Simulation summary

crystal & symmetry & system & method & remark & result \\
\hline
In$_{2}$Al$_{5}$GeSb$_{6}$ & No. 1 & dopant pair: middle & DFT-PBEsol & doubtful: the reference from which the result counts may be unsound & energy of the pair relative to the two isolated defects 0.128 eV \\
Ti3Co2Cu & P-3m1 & - & DFT-PBEsol & - & wavenumber of the lowest-lying optical phonon at the Brillouin zone centre (negative if imaginary) 64.22 1/cm \\
CuAlSSe & No. 9 & P on the S site (P$_\text{S}$), substituted fraction x = 1/10 & DFT (r2SCAN) & - & a-axis length 7.713 Å; b-axis lattice constant 7.719 Å; c lattice constant 6.604 Å; average nearest-neighbor distance at the 4-coordinate dopant site 2.262 Å; relative change in mean atomic volume 0.397 % \\
ScAu8Ag2 & C2/m & - & DFT-PBEsol & - & E$_{f}$ -0.28 eV per atom \\
Cu2In2Sb & C2/m & (100) surface, 4.3 Å film & DFT-PBEsol & - & E$_{surf}$ 0.67 J/m² \\
At & Cmce & - & HSE06+D3 & - & calculated lowest direct band-gap energy E$_{dir}$ 1.676 eV \\
La$_{8}$RhGe$_{5}$ & No. 82 & neutral Rh-on-La antisite defect (Rh$_\text{La}$) (9-fold site), 28-atom host supercell, chemical potentials taken from the elemental phases & DFT-PBEsol & - & energy of formation 1.36 eV \\
Ni2AlGe3 & C2221 & - & DFT (LDA) & doubtful: it includes the strain energy of another functional's geometry & E$_{f}$ -0.33 eV per atom \\